First-principles data

crystal; functional; remark; energy at the step's foot relative to the terrace [eV]
single Cu adatom at an Ge-substituted A-type step of Cu(111), with every second edge atom replaced by Ge; r²SCAN+rVV10; the added element's arrangement is assumed; -0.676